Relaxed structures from a DFT study of W substituting for Al at the coincidence interface of RuAl(110) with Ta-terminated WC-type TaN(0001)

They can include metastable forms and reference structures, such as a clean host or a free molecule. Learned potentials proposed many of the starting structures, and made any amorphous part.

A periodic cell (Al71N60Ru72Ta80W), relaxed in r2SCAN with the first 64 atoms held:
284
Lattice="5.9655 8.4365 0 -11.931 8.4365 0 0.6049 -0.4314 24.0188" pbc="T T T"
Ru -0.198 3.877 0.05
Ru 2.674 3.873 0.046
Ru -9.371 7.977 0.029
Ru 2.785 8.096 0.05
Ru 5.657 8.091 0.046
Ru -6.388 12.195 0.029
Ru -3.021 3.96 0.136
Ru -6.536 7.944 0.085
Ru -0.039 8.178 0.136
Ru -3.553 12.163 0.085
Al -7.869 5.762 0.229
Al -4.887 9.981 0.229
Al 1.196 1.733 0.281
Al -4.742 5.963 0.293
Al 4.179 5.951 0.281
Al -1.648 6.105 0.28
Al -1.759 10.181 0.293
Al 1.334 10.323 0.28
Al -1.744 1.773 0.514
Al 1.239 5.992 0.514
Al -7.832 10.123 0.498
Al -4.849 14.341 0.498
N -7.121 5.087 20.329
N -4.138 9.305 20.329
N 0.288 2.91 20.411
N 2.993 4.179 20.408
N -2.124 4.574 20.388
N 0.577 5.854 20.417
N -4.454 6.329 20.361
N -9.497 6.762 20.38
N 3.271 7.128 20.411
N -1.829 7.568 20.38
N -6.803 8.029 20.374
N 5.976 8.397 20.408
N 0.858 8.792 20.388
N -9.223 9.69 20.395
N 3.56 10.072 20.417
N -1.472 10.547 20.361
N -6.514 10.981 20.38
N 1.154 11.786 20.38
N -3.82 12.247 20.374
N -6.24 13.908 20.395
Ta -5.48 4.962 21.841
Ta -7.744 6.663 21.811
Ta -5.074 7.925 21.828
Ta -2.498 9.18 21.841
Ta -4.761 10.881 21.811
Ta -2.091 12.143 21.828
Ta -0.699 1.495 21.908
Ta 2.005 2.802 21.868
Ta -3.192 3.158 21.86
Ta -0.463 4.375 21.855
Ta 2.284 5.713 21.908
Ta -2.798 6.119 21.855
Ta 4.987 7.02 21.868
Ta -0.21 7.376 21.86
Ta -10.173 8.265 21.854
Ta 2.52 8.593 21.855
Ta -7.499 9.578 21.879
Ta 0.185 10.337 21.855
Ta -7.19 12.484 21.854
Ta -4.517 13.796 21.879
Ru -2.602 7.623 24.012
Ru 0.381 11.841 24.012
Al -4.741 3.881 2.287
Ru -6.288 5.933 2.273
Ru -3.244 5.974 2.313
Al -10.756 8.018 2.333
Al -4.776 8.024 2.267
Al -1.757 8.099 2.294
Ru -6.264 10.118 2.335
Ru -3.3 10.152 2.282
Ru -0.261 10.191 2.319
Al -7.771 12.236 2.332
Al -1.795 12.24 2.266
Ru -3.281 14.335 2.336
Ru -0.243 1.74 2.409
Al -1.72 3.862 2.393
Al 1.213 3.879 2.355
Ru -0.287 5.988 2.379
Ru 2.745 5.958 2.401
Al -7.818 8.03 2.36
Al 1.262 8.082 2.39
Al 4.195 8.101 2.355
Ru -9.307 10.163 2.39
Ru 2.694 10.209 2.384
Al -4.834 12.248 2.361
Ru -6.324 14.382 2.391
Al -7.75 5.934 4.449
Al -4.79 5.943 4.401
Ru -9.263 8.046 4.434
Ru -6.255 8.042 4.408
Ru -3.277 8.048 4.415
Al -4.765 10.151 4.447
Al -1.785 10.158 4.433
Ru -6.277 12.265 4.436
Ru -3.269 12.256 4.412
Ru -0.296 12.269 4.408
Al 1.189 1.742 4.537
Al -1.774 1.75 4.51
Ru 2.697 3.839 4.456
Ru -3.275 3.86 4.452
Ru -0.282 3.869 4.481
Al -1.785 5.963 4.481
Al 1.233 5.965 4.48
Al 4.174 5.958 4.538
Ru -0.283 8.062 4.457
Ru 2.7 8.083 4.478
Ru 5.675 8.062 4.46
Al -7.751 10.15 4.46
Al 1.199 10.18 4.505
Al -4.768 14.369 4.463
Al -4.779 3.821 6.542
Al -7.749 8.044 6.487
Al -4.777 8.045 6.525
Al -1.79 8.057 6.54
Al -4.769 12.265 6.491
Al -1.784 12.257 6.53
Ru -0.293 1.759 6.627
Al -1.786 3.838 6.576
Al 1.212 3.848 6.563
Ru -6.258 5.929 6.551
Ru -3.288 5.937 6.577
Ru -0.284 5.961 6.615
Ru 2.676 5.97 6.617
Al -10.722 8.072 6.553
Al 1.205 8.079 6.601
Al 4.181 8.076 6.572
Ru -3.289 10.143 6.558
Ru -0.304 10.149 6.594
Ru -9.215 10.176 6.577
Ru -6.261 10.156 6.561
Ru 2.696 10.189 6.63
Al -7.744 12.293 6.555
Ru -6.237 14.397 6.581
Ru -3.275 14.372 6.563
Al -4.849 5.925 8.649
Ru -9.18 8.045 8.631
Ru -6.313 8.051 8.626
Al -1.857 10.153 8.644
Ru -6.211 12.281 8.632
Ru -3.333 12.268 8.626
Al 1.29 1.721 8.66
Ru -3.294 3.834 8.743
Ru -0.261 3.862 8.734
Ru 2.686 3.875 8.675
Al -7.758 5.902 8.672
W -1.788 5.912 8.683
Al 4.245 5.972 8.659
Ru -3.288 8.018 8.683
Ru 2.712 8.09 8.732
Ru 5.679 8.092 8.673
Al -4.798 10.149 8.675
Al 1.188 10.137 8.749
Al -7.731 10.203 8.686
Ru -0.286 12.226 8.676
Al -4.746 14.417 8.688
Al -1.762 1.76 8.762
Al 1.235 5.996 8.764
Ru -0.325 8.055 8.752
Al -4.86 8.021 10.525
Al -10.684 8.095 10.531
Al -1.858 12.232 10.514
Al -7.708 12.319 10.531
Al -7.74 8.058 10.743
Al -4.758 12.278 10.742
Al -4.886 3.655 10.797
Al -1.765 3.852 10.771
Al 1.345 3.997 10.784
Al -1.904 7.876 10.813
Al 1.224 8.078 10.755
Al 4.318 8.217 10.771
Ru -0.037 1.858 10.908
Ru -3.546 5.846 10.917
Ru 2.944 6.075 10.919
Ru -0.568 10.056 10.921
Ru -6.377 5.862 10.994
Ru -0.224 5.946 11.015
Ru -3.401 10.081 10.983
Ru -9.144 10.196 10.992
Ru -6.269 10.202 10.982
Ru 2.755 10.169 11.036
Ru -6.161 14.418 10.992
Ru -3.281 14.414 10.981
Ta -0.804 1.471 13.209
Ta 1.922 2.691 13.213
Ta -3.095 3.265 13.214
Ta -0.412 4.427 13.21
Ta -5.362 4.969 13.229
Ta 2.182 5.687 13.215
Ta -2.684 6.224 13.214
Ta -7.788 6.587 13.183
Ta 4.904 6.911 13.211
Ta -0.111 7.482 13.213
Ta -5.109 7.891 13.156
Ta -10.248 8.252 13.153
Ta 2.571 8.644 13.209
Ta -2.373 9.191 13.225
Ta -7.544 9.559 13.178
Ta 0.299 10.439 13.209
Ta -4.803 10.805 13.181
Ta -2.126 12.111 13.151
Ta -7.264 12.47 13.153
Ta -4.561 13.779 13.177
N -6.835 8.013 14.64
N -4.126 9.298 14.649
N -9.256 9.667 14.649
N -6.55 10.938 14.639
N -3.852 12.231 14.638
N -6.274 13.886 14.648
N -3.568 15.156 14.639
N 0.26 2.882 14.681
N -4.736 3.389 14.712
N 2.963 4.168 14.654
N -2.07 4.629 14.693
N -7.109 5.08 14.65
N 0.556 5.869 14.686
N -4.416 6.34 14.659
N 3.243 7.1 14.681
N -1.754 7.607 14.712
N 5.944 8.388 14.652
N 0.913 8.846 14.694
N 3.538 10.088 14.685
N -1.432 10.558 14.658
Ta -0.707 1.501 16.099
Ta 1.98 2.775 16.089
Ta -3.071 3.216 16.103
Ta -0.4 4.461 16.102
Ta -5.444 4.925 16.09
Ta 2.276 5.719 16.1
Ta -2.762 6.183 16.096
Ta -7.837 6.609 16.066
Ta 4.963 6.993 16.088
Ta -0.088 7.434 16.103
Ta -5.144 7.881 16.057
Ta -10.244 8.265 16.064
Ta 2.583 8.679 16.102
Ta -2.461 9.144 16.088
Ta -7.548 9.545 16.07
Ta 0.221 10.401 16.095
Ta -4.854 10.827 16.065
Ta -2.162 12.099 16.056
Ta -7.261 12.483 16.064
Ta -4.565 13.764 16.07
N 0.294 2.91 17.542
N 2.985 4.185 17.534
N -2.084 4.612 17.539
N -7.142 5.061 17.505
N 0.597 5.867 17.544
N -4.457 6.329 17.517
N 3.277 7.128 17.542
N -1.78 7.579 17.532
N -6.839 8.018 17.506
N 5.968 8.403 17.533
N 0.899 8.831 17.539
N -4.159 9.28 17.505
N -9.237 9.676 17.522
N 3.58 10.085 17.544
N -1.475 10.547 17.516
N -6.552 10.956 17.511
N 1.203 11.797 17.533
N -3.856 12.236 17.506
N -6.255 13.895 17.522
N -3.57 15.174 17.511
Ta -7.832 6.616 18.94
Ta -5.145 7.881 18.943
Ta -4.849 10.834 18.94
Ta -2.162 12.099 18.943
Ta -0.701 1.505 18.997
Ta 1.992 2.781 18.977
Ta -3.088 3.194 18.978
Ta -0.405 4.459 18.983
Ta -5.451 4.919 18.955
Ta 2.282 5.724 18.997
Ta -2.78 6.162 18.967
Ta 4.975 7 18.976
Ta -0.106 7.412 18.978
Ta -10.229 8.283 18.964
Ta 2.577 8.678 18.983
Ta -2.469 9.137 18.954
Ta -7.535 9.562 18.968
Ta 0.203 10.38 18.967
Ta -7.246 12.501 18.964
Ta -4.552 13.78 18.968

A periodic cell (Al71N60Ru72Ta80W), relaxed in r2SCAN with the first 64 atoms held:
284
Lattice="5.9655 8.4365 0 -11.931 8.4365 0 0.6049 -0.4314 24.0188" pbc="T T T"
Ru -0.198 3.877 0.05
Ru 2.674 3.873 0.046
Ru -9.371 7.977 0.029
Ru 2.785 8.096 0.05
Ru 5.657 8.091 0.046
Ru -6.388 12.195 0.029
Ru -3.021 3.96 0.136
Ru -6.536 7.944 0.085
Ru -0.039 8.178 0.136
Ru -3.553 12.163 0.085
Al -7.869 5.762 0.229
Al -4.887 9.981 0.229
Al 1.196 1.733 0.281
Al -4.742 5.963 0.293
Al 4.179 5.951 0.281
Al -1.648 6.105 0.28
Al -1.759 10.181 0.293
Al 1.334 10.323 0.28
Al -1.744 1.773 0.514
Al 1.239 5.992 0.514
Al -7.832 10.123 0.498
Al -4.849 14.341 0.498
N -7.121 5.087 20.329
N -4.138 9.305 20.329
N 0.288 2.91 20.411
N 2.993 4.179 20.408
N -2.124 4.574 20.388
N 0.577 5.854 20.417
N -4.454 6.329 20.361
N -9.497 6.762 20.38
N 3.271 7.128 20.411
N -1.829 7.568 20.38
N -6.803 8.029 20.374
N 5.976 8.397 20.408
N 0.858 8.792 20.388
N -9.223 9.69 20.395
N 3.56 10.072 20.417
N -1.472 10.547 20.361
N -6.514 10.981 20.38
N 1.154 11.786 20.38
N -3.82 12.247 20.374
N -6.24 13.908 20.395
Ta -5.48 4.962 21.841
Ta -7.744 6.663 21.811
Ta -5.074 7.925 21.828
Ta -2.498 9.18 21.841
Ta -4.761 10.881 21.811
Ta -2.091 12.143 21.828
Ta -0.699 1.495 21.908
Ta 2.005 2.802 21.868
Ta -3.192 3.158 21.86
Ta -0.463 4.375 21.855
Ta 2.284 5.713 21.908
Ta -2.798 6.119 21.855
Ta 4.987 7.02 21.868
Ta -0.21 7.376 21.86
Ta -10.173 8.265 21.854
Ta 2.52 8.593 21.855
Ta -7.499 9.578 21.879
Ta 0.185 10.337 21.855
Ta -7.19 12.484 21.854
Ta -4.517 13.796 21.879
Ru -2.602 7.623 24.012
Ru 0.381 11.841 24.012
Al -4.742 3.88 2.287
Ru -6.282 5.934 2.282
Ru -3.244 5.973 2.319
Al -10.756 8.018 2.334
Al -4.776 8.023 2.266
Al -1.758 8.097 2.288
Ru -6.263 10.117 2.336
Ru -3.3 10.15 2.282
Ru -0.266 10.19 2.31
Al -7.771 12.237 2.331
Al -1.794 12.241 2.267
Ru -3.281 14.334 2.336
Ru -0.245 1.738 2.404
Al -1.721 3.862 2.394
Al 1.21 3.878 2.356
Ru -0.289 5.987 2.385
Ru 2.739 5.958 2.41
Al -7.816 8.029 2.36
Al 1.263 8.079 2.39
Al 4.192 8.097 2.361
Ru -9.302 10.163 2.382
Ru 2.693 10.206 2.38
Al -4.834 12.248 2.361
Ru -6.326 14.381 2.391
Al -7.751 5.933 4.446
Al -4.764 5.942 4.434
Ru -9.26 8.041 4.434
Ru -6.251 8.037 4.409
Ru -3.271 8.053 4.411
Ru -0.291 8.064 4.45
Al -4.767 10.15 4.448
Al -1.784 10.162 4.432
Ru -6.28 12.263 4.436
Ru -3.271 12.255 4.41
Ru -0.295 12.277 4.408
Al -1.777 1.745 4.492
Al 1.216 1.738 4.505
Ru -3.277 3.843 4.453
Ru 2.698 3.845 4.456
Ru -0.283 3.851 4.481
Al -1.785 5.956 4.503
Al 1.207 5.962 4.514
Al 4.174 5.961 4.539
Ru 2.69 8.085 4.486
Ru 5.677 8.067 4.464
Al -7.752 10.147 4.462
Al 1.171 10.18 4.468
Al -4.772 14.368 4.463
Al -4.781 3.833 6.543
Ru -6.27 5.931 6.549
Al -7.752 8.048 6.488
Al -4.77 8.04 6.527
Al -4.768 12.265 6.49
Al -1.785 12.256 6.528
Ru -0.289 1.75 6.6
Al -1.791 3.864 6.579
Al 1.211 3.86 6.563
Ru -3.29 5.933 6.597
Ru -0.29 5.951 6.631
Ru 2.686 5.976 6.626
Al -1.784 8.042 6.553
Al -10.717 8.064 6.551
Al 1.184 8.064 6.604
Al 4.186 8.064 6.563
Ru -3.283 10.145 6.551
Ru -9.228 10.175 6.578
Ru -6.26 10.154 6.563
Ru -0.296 10.156 6.585
Ru 2.687 10.18 6.611
Al -7.744 12.289 6.556
Ru -6.235 14.399 6.588
Ru -3.274 14.37 6.561
Al -4.86 5.944 8.647
Ru -9.192 8.047 8.63
Ru -6.325 8.052 8.625
Al -1.853 10.133 8.643
Ru -6.207 12.266 8.631
Ru -3.33 12.253 8.625
Al 1.274 1.745 8.663
W -1.775 1.777 8.701
Ru -3.306 3.838 8.745
Ru -0.273 3.868 8.727
Ru 2.685 3.875 8.675
Al -7.761 5.9 8.672
Al 4.252 5.954 8.663
Ru -3.281 8.007 8.673
Ru -0.314 8.048 8.75
Ru 2.721 8.083 8.739
Ru 5.684 8.087 8.683
Al -4.779 10.12 8.674
Al 1.171 10.133 8.749
Al -7.734 10.2 8.686
Ru -0.29 12.226 8.674
Al -4.731 14.392 8.688
Al -1.798 5.931 8.751
Al 1.216 5.989 8.763
Al -4.846 8.015 10.515
Al -10.671 8.088 10.54
Al -1.859 12.229 10.514
Al -7.706 12.315 10.531
Al -7.744 8.058 10.742
Al -4.758 12.272 10.742
Al -4.893 3.653 10.799
Al -1.767 3.873 10.768
Al 1.331 3.988 10.776
Al -1.902 7.868 10.791
Al 1.209 8.079 10.759
Al 4.318 8.199 10.795
Ru -0.048 1.839 10.901
Ru -3.555 5.838 10.925
Ru 2.937 6.072 10.906
Ru -0.572 10.059 10.931
Ru -6.384 5.864 10.992
Ru -0.222 5.939 11.037
Ru -3.401 10.078 10.991
Ru -9.151 10.2 10.993
Ru -6.27 10.195 10.982
Ru 2.756 10.164 11.017
Ru -6.16 14.414 10.985
Ru -3.282 14.408 10.98
Ta -0.797 1.467 13.216
Ta 1.924 2.696 13.217
Ta -3.093 3.261 13.214
Ta -0.409 4.427 13.21
Ta -5.355 4.972 13.226
Ta 2.18 5.689 13.21
Ta -2.684 6.225 13.21
Ta -7.787 6.586 13.183
Ta 4.905 6.906 13.212
Ta -0.11 7.482 13.216
Ta -5.107 7.895 13.152
Ta -10.249 8.256 13.156
Ta 2.573 8.647 13.209
Ta -2.375 9.188 13.224
Ta -7.543 9.561 13.178
Ta 0.296 10.442 13.212
Ta -4.803 10.804 13.182
Ta -2.127 12.115 13.151
Ta -7.264 12.469 13.153
Ta -4.559 13.778 13.178
N -7.108 5.08 14.65
N -6.834 8.013 14.639
N -4.125 9.299 14.649
N -6.55 10.938 14.639
N -3.851 12.232 14.639
N -6.273 13.884 14.649
N -3.568 15.157 14.639
N 0.261 2.884 14.683
N -4.736 3.389 14.711
N 2.963 4.17 14.654
N -2.068 4.63 14.692
N 0.556 5.87 14.684
N -4.414 6.34 14.657
N 3.244 7.1 14.681
N -1.753 7.608 14.713
N 5.945 8.387 14.655
N 0.914 8.847 14.693
N -9.257 9.668 14.65
N 3.538 10.088 14.687
N -1.433 10.558 14.658
Ta -0.707 1.502 16.101
Ta 1.98 2.775 16.091
Ta -3.071 3.216 16.103
Ta -0.4 4.461 16.103
Ta -5.444 4.926 16.088
Ta 2.277 5.72 16.1
Ta -2.761 6.183 16.095
Ta -7.837 6.609 16.065
Ta 4.963 6.993 16.089
Ta -0.088 7.434 16.103
Ta -5.144 7.881 16.056
Ta -10.243 8.265 16.065
Ta 2.584 8.68 16.102
Ta -2.461 9.144 16.088
Ta -7.548 9.545 16.07
Ta 0.222 10.401 16.096
Ta -4.854 10.827 16.065
Ta -2.161 12.099 16.056
Ta -7.26 12.483 16.064
Ta -4.565 13.764 16.07
N 0.294 2.91 17.543
N 2.985 4.185 17.534
N -2.084 4.613 17.539
N -7.141 5.061 17.505
N 0.597 5.867 17.544
N -4.457 6.33 17.516
N 3.277 7.128 17.542
N -1.78 7.579 17.533
N -6.839 8.018 17.506
N 5.968 8.403 17.534
N 0.899 8.831 17.539
N -4.159 9.28 17.505
N -9.237 9.676 17.523
N 3.58 10.086 17.544
N -1.474 10.548 17.516
N -6.552 10.956 17.511
N 1.203 11.797 17.532
N -3.856 12.236 17.506
N -6.254 13.895 17.522
N -3.569 15.174 17.512
Ta -7.831 6.616 18.94
Ta -5.145 7.881 18.943
Ta -4.849 10.834 18.94
Ta -2.162 12.099 18.943
Ta -0.701 1.505 18.997
Ta 1.992 2.781 18.977
Ta -3.088 3.194 18.978
Ta -0.405 4.46 18.983
Ta -5.451 4.919 18.954
Ta 2.282 5.724 18.997
Ta -2.78 6.162 18.967
Ta 4.975 6.999 18.977
Ta -0.106 7.412 18.978
Ta -10.229 8.283 18.965
Ta 2.577 8.678 18.983
Ta -2.469 9.137 18.954
Ta -7.534 9.562 18.968
Ta 0.203 10.381 18.967
Ta -7.246 12.501 18.965
Ta -4.552 13.78 18.968

A periodic cell (Al71N60Ru72Ta80W), relaxed in r2SCAN with the first 64 atoms held:
284
Lattice="5.9655 8.4365 0 -11.931 8.4365 0 0.6049 -0.4314 24.0188" pbc="T T T"
Ru -0.198 3.877 0.05
Ru 2.674 3.873 0.046
Ru -9.371 7.977 0.029
Ru 2.785 8.096 0.05
Ru 5.657 8.091 0.046
Ru -6.388 12.195 0.029
Ru -3.021 3.96 0.136
Ru -6.536 7.944 0.085
Ru -0.039 8.178 0.136
Ru -3.553 12.163 0.085
Al -7.869 5.762 0.229
Al -4.887 9.981 0.229
Al 1.196 1.733 0.281
Al -4.742 5.963 0.293
Al 4.179 5.951 0.281
Al -1.648 6.105 0.28
Al -1.759 10.181 0.293
Al 1.334 10.323 0.28
Al -1.744 1.773 0.514
Al 1.239 5.992 0.514
Al -7.832 10.123 0.498
Al -4.849 14.341 0.498
N -7.121 5.087 20.329
N -4.138 9.305 20.329
N 0.288 2.91 20.411
N 2.993 4.179 20.408
N -2.124 4.574 20.388
N 0.577 5.854 20.417
N -4.454 6.329 20.361
N -9.497 6.762 20.38
N 3.271 7.128 20.411
N -1.829 7.568 20.38
N -6.803 8.029 20.374
N 5.976 8.397 20.408
N 0.858 8.792 20.388
N -9.223 9.69 20.395
N 3.56 10.072 20.417
N -1.472 10.547 20.361
N -6.514 10.981 20.38
N 1.154 11.786 20.38
N -3.82 12.247 20.374
N -6.24 13.908 20.395
Ta -5.48 4.962 21.841
Ta -7.744 6.663 21.811
Ta -5.074 7.925 21.828
Ta -2.498 9.18 21.841
Ta -4.761 10.881 21.811
Ta -2.091 12.143 21.828
Ta -0.699 1.495 21.908
Ta 2.005 2.802 21.868
Ta -3.192 3.158 21.86
Ta -0.463 4.375 21.855
Ta 2.284 5.713 21.908
Ta -2.798 6.119 21.855
Ta 4.987 7.02 21.868
Ta -0.21 7.376 21.86
Ta -10.173 8.265 21.854
Ta 2.52 8.593 21.855
Ta -7.499 9.578 21.879
Ta 0.185 10.337 21.855
Ta -7.19 12.484 21.854
Ta -4.517 13.796 21.879
Ru -2.602 7.623 24.012
Ru 0.381 11.841 24.012
Al -4.737 3.881 2.287
Ru -6.28 5.933 2.275
Ru -3.234 5.974 2.308
Al -10.755 8.017 2.334
Al -4.774 8.024 2.27
Al -1.753 8.102 2.287
Ru -6.262 10.114 2.336
Ru -3.298 10.152 2.281
Ru -0.257 10.192 2.319
Al -7.773 12.232 2.332
Al -1.791 12.241 2.274
Ru -3.281 14.336 2.329
Ru -0.244 1.739 2.409
Al -1.716 3.862 2.387
Al 1.211 3.878 2.356
Ru -0.287 5.989 2.385
Ru 2.738 5.956 2.41
Al -7.814 8.031 2.368
Al 1.265 8.08 2.389
Al 4.192 8.097 2.353
Ru -9.308 10.162 2.39
Ru 2.695 10.206 2.384
Al -4.834 12.246 2.36
Ru -6.331 14.381 2.38
Ru -3.263 3.849 4.446
Al -7.745 5.932 4.426
Al -4.739 5.946 4.397
Ru -9.262 8.036 4.443
Ru -6.248 8.029 4.42
Ru -3.262 8.058 4.408
Al -4.765 10.15 4.45
Al -1.781 10.167 4.431
Ru -6.283 12.26 4.433
Ru -3.274 12.266 4.413
Ru -0.28 12.281 4.415
Al -4.797 14.368 4.426
Al -1.775 1.746 4.509
Al 1.195 1.738 4.538
Ru 2.694 3.843 4.459
Ru -0.285 3.859 4.479
Al -1.78 5.961 4.502
Al 1.209 5.963 4.513
Al 4.176 5.959 4.538
Ru -0.284 8.071 4.452
Ru 2.695 8.077 4.479
Ru 5.671 8.065 4.455
Al -7.751 10.146 4.462
Al 1.201 10.181 4.501
Al -4.749 3.817 6.543
Ru -6.256 5.923 6.546
Al -4.753 8.048 6.521
Al -10.736 8.079 6.547
Al -7.749 8.061 6.486
Al -1.785 12.239 6.505
Al -4.777 12.254 6.487
Ru -3.285 14.371 6.544
Ru -0.301 1.752 6.616
Al -1.79 3.855 6.602
Al 1.202 3.852 6.567
Ru -3.289 5.939 6.583
Ru -0.285 5.96 6.624
Ru 2.687 5.966 6.619
Al -1.782 8.047 6.551
Al 1.197 8.069 6.603
Al 4.188 8.066 6.568
Ru -6.257 10.145 6.571
Ru -9.221 10.17 6.59
Ru -3.279 10.153 6.558
Ru -0.293 10.161 6.594
Ru 2.702 10.173 6.622
Al -7.736 12.285 6.556
Ru -6.226 14.394 6.579
W -7.764 5.936 8.593
Al -4.804 5.917 8.65
Ru -6.298 8.044 8.635
Ru -9.202 8.062 8.643
Al -1.847 10.127 8.646
Ru -6.195 12.272 8.635
Ru -3.323 12.267 8.629
Al 1.243 1.781 8.663
Ru -3.308 3.826 8.743
Ru -0.27 3.877 8.725
Ru 2.701 3.878 8.67
Al -1.798 5.92 8.745
Al 4.253 5.966 8.66
Ru -3.282 8.01 8.674
Ru -0.317 8.046 8.744
Ru 2.727 8.079 8.726
Ru 5.686 8.098 8.673
Al -4.77 10.13 8.676
Al 1.206 10.116 8.748
Al -7.726 10.202 8.688
Ru -0.296 12.225 8.665
Al -4.766 14.416 8.692
Al -1.763 1.774 8.761
Al 1.223 5.99 8.762
Al -4.818 8.019 10.531
Al -10.706 8.103 10.548
Al -1.849 12.223 10.529
Al -7.701 12.312 10.531
Al -1.77 3.858 10.742
Al 1.221 8.071 10.744
Al -4.876 3.647 10.792
Al 1.337 3.996 10.766
Al -1.897 7.869 10.789
Al -7.739 8.062 10.757
Al 4.318 8.212 10.768
Al -4.76 12.275 10.753
Ru -0.044 1.861 10.92
Ru -3.555 5.834 10.938
Ru 2.95 6.069 10.917
Ru -0.559 10.055 10.924
Ru -6.372 5.869 10.96
Ru -0.228 5.941 11.043
Ru -3.393 10.089 10.986
Ru -9.144 10.195 10.983
Ru -6.261 10.19 10.976
Ru 2.756 10.158 11.044
Ru -6.154 14.413 10.997
Ru -3.281 14.414 10.96
Ta -0.806 1.466 13.214
Ta 1.919 2.69 13.209
Ta -3.094 3.264 13.213
Ta -0.414 4.423 13.205
Ta -5.357 4.967 13.229
Ta 2.178 5.685 13.211
Ta -2.685 6.226 13.212
Ta -7.787 6.583 13.187
Ta 4.904 6.909 13.212
Ta -0.11 7.483 13.212
Ta -5.116 7.89 13.155
Ta -10.247 8.25 13.159
Ta 2.571 8.641 13.208
Ta -2.372 9.19 13.222
Ta -7.543 9.558 13.179
Ta 0.297 10.441 13.21
Ta -4.806 10.802 13.184
Ta -2.129 12.119 13.153
Ta -7.264 12.47 13.153
Ta -4.562 13.777 13.185
N -6.836 8.011 14.641
N -4.126 9.297 14.649
N -9.257 9.667 14.649
N -6.551 10.938 14.64
N -3.854 12.231 14.641
N -3.567 15.156 14.641
N 0.259 2.881 14.68
N -4.736 3.389 14.711
N 2.961 4.168 14.652
N -2.069 4.628 14.693
N -7.109 5.078 14.651
N 0.555 5.868 14.684
N -4.415 6.338 14.658
N 3.243 7.099 14.681
N -1.752 7.609 14.711
N 5.945 8.386 14.655
N 0.913 8.847 14.692
N 3.538 10.086 14.686
N -1.433 10.558 14.656
N -6.274 13.884 14.65
Ta -0.707 1.501 16.1
Ta 1.979 2.774 16.088
Ta -3.071 3.215 16.103
Ta -0.4 4.46 16.101
Ta -5.444 4.925 16.089
Ta 2.275 5.719 16.099
Ta -2.761 6.182 16.096
Ta -7.837 6.608 16.067
Ta 4.962 6.992 16.089
Ta -0.089 7.434 16.102
Ta -5.145 7.88 16.057
Ta -10.244 8.264 16.065
Ta 2.582 8.679 16.102
Ta -2.461 9.144 16.087
Ta -7.549 9.545 16.071
Ta 0.221 10.4 16.095
Ta -4.855 10.826 16.066
Ta -2.162 12.098 16.057
Ta -7.262 12.482 16.064
Ta -4.566 13.763 16.072
N 0.294 2.91 17.542
N 2.985 4.185 17.533
N -2.084 4.612 17.539
N -7.142 5.061 17.506
N 0.596 5.867 17.543
N -4.457 6.329 17.516
N 3.276 7.128 17.542
N -1.78 7.579 17.532
N -6.839 8.017 17.507
N 5.968 8.403 17.534
N 0.898 8.83 17.539
N -4.159 9.279 17.505
N -9.238 9.676 17.522
N 3.579 10.085 17.544
N -1.475 10.547 17.516
N -6.553 10.955 17.511
N 1.203 11.797 17.533
N -3.856 12.235 17.507
N -6.255 13.894 17.522
N -3.57 15.174 17.512
Ta -7.832 6.616 18.941
Ta -5.145 7.881 18.943
Ta -4.849 10.834 18.94
Ta -2.162 12.099 18.943
Ta -0.701 1.505 18.997
Ta 1.991 2.781 18.976
Ta -3.088 3.194 18.978
Ta -0.405 4.459 18.983
Ta -5.451 4.919 18.955
Ta 2.281 5.723 18.996
Ta -2.78 6.162 18.967
Ta 4.974 6.999 18.977
Ta -0.106 7.412 18.978
Ta -10.229 8.283 18.965
Ta 2.577 8.677 18.983
Ta -2.469 9.137 18.954
Ta -7.535 9.562 18.968
Ta 0.203 10.38 18.967
Ta -7.246 12.501 18.965
Ta -4.552 13.78 18.969
